| Formula | Symmetry | System | Theory | Remark | Result |
|---|---|---|---|---|---|
| Ir<sub>6</sub>TaEr | P4/mmm | (111) surface | r2SCAN meta-GGA | - | surface energy 2.74 J m⁻² |
| Mn3Fe2CoNi3 | P4mm | - | r2SCAN meta-GGA | - | misfit strain for the best simple symmetry-preserving match to MgAl<sub>2</sub>O<sub>4</sub>(001) 0.10 % |
| P-6m2 TaN(10-10) on Fm-3m MgO(100) | - | - | r2SCAN+rVV10 with HSE06 band edges | this method failed a lab check: a barrier's change between two metals on one substrate | n-SBH 3.71 eV; p-SBH 2.98 eV |
| V3Si on InAs(001) | - | - | r2SCAN with HSE06 band edges | this method failed a lab check: a barrier's change between two contacts on one III–V crystal; this method failed a lab check: a barrier's change between two nitrides or other such compounds on Si or Ge | n-SBH -0.261 eV; p-SBH 0.510 eV |
| Fm-3m Xe(110) on R-3m KDyS2(10-14) | - | - | r2SCAN+rVV10 | - | ideal work of separation (W<sub>sep</sub>) 0.134 J m⁻²; smallest cross-interface atomic separation 3.60 Å; potential step due to the interface dipole -0.229 eV |
| full-Heusler Co<sub>2</sub>MnSn(100) deposited on cubic CaSe(100) | - | - | r2SCAN+rVV10 | this method failed a lab check: work of separation | ideal work of separation (W<sub>sep</sub>) 1.23 J m⁻² |
| hexagonal MoTe<sub>2</sub>(0001)/cubic HfO<sub>2</sub>(111), coincidence cell 2 | - | - | r2SCAN+rVV10 with HSE06 band edges | - | hole barrier from the film into the substrate 2.77 eV; electron barrier from the substrate into the film -1.45 eV |
| Dy on BAs(001) | - | - | r2SCAN with HSE06 band edges | this method failed a lab check: a barrier's change between two contacts on one III–V crystal; this method failed a lab check: a barrier's change between two nitrides or other such compounds on Si or Ge; 4f levels left out | n-SBH 0.905 eV; p-SBH 0.856 eV |
| hexagonal Nb<sub>5</sub>N<sub>6</sub>(0001) deposited on cubic CdTe(111)B | - | - | r2SCAN+rVV10 | this method failed a lab check: work of separation | ideal work of separation (W<sub>sep</sub>) 1.46 J m⁻² |
| hexagonal Tm(10-10)/cubic ZnS(100) | - | - | r2SCAN+rVV10 with HSE06 band edges | this method failed a lab check: a barrier's change between two metals on one substrate; 4f levels left out | n-SBH 1.38 eV; p-SBH 2.02 eV |
| cubic FeS<sub>2</sub>(100)/orthorhombic HfGeTe<sub>4</sub>(010) | - | - | r2SCAN+rVV10 with HSE06 band edges | - | hole barrier from the film into the substrate -1.35 eV; electron barrier from the substrate into the film 0.234 eV |
| P4mm PbTiO3(100) on F-43m SiGe(110) | - | - | r2SCAN+rVV10 | - | ideal work of separation (W<sub>sep</sub>) 1.04 J m⁻²; smallest cross-interface atomic separation 1.62 Å; potential step due to the interface dipole -1.16 eV |
| 3C-Ag(110) deposited on orthorhombic PtSi(101) | - | - | r2SCAN+rVV10 | - | ideal work of separation (W<sub>sep</sub>) 2.43 J m⁻²; smallest cross-interface atomic separation 2.40 Å; ΔΦ (film relative to the substrate) -0.840 eV |
| hexagonal Ti(10-11) deposited on tetragonal ZnSiAs<sub>2</sub>(100) | - | - | r2SCAN+rVV10 | - | smallest cross-interface atomic separation 2.44 Å; potential step due to the interface dipole -0.437 eV |
| Cd<sub>0.25</sub>Mg<sub>0.75</sub>S<sub>0.8125</sub>Se<sub>0.1875</sub>/AlAsP (P content 62.5%) heterojunction, coherently strained to (110)-oriented GaAs<sub>0.8125</sub>P<sub>0.1875</sub> | - | - | HSE06 + SOC | this method failed a lab check: barrier for electrons | electron barrier from the first layer into the second layer -0.0382 eV |
| Ru2ZnAl | Fm-3m | partner: MgO(001), face: (0 0 1) | r2SCAN+rVV10 | - | work of adhesion W<sub>ad</sub> on MgO(001) (r2SCAN+rVV10) 2.18 J m⁻²; wetting ratio with the (001) surface of MgO calculated using r2SCAN with rVV10 nonlocal correlation 0.41 |